DFT results

Calculations on ZnScRbBr6 in No. 149 with r2SCAN (remark: doubtful) yield a direction-averaged hole mass mh (harmonic mean) of 2.078 m₀.